{"formula": "Nb2Pt", "sg": "I4/mcm", "xc": "PBEsol", "bulk modulus [GPa]": 228}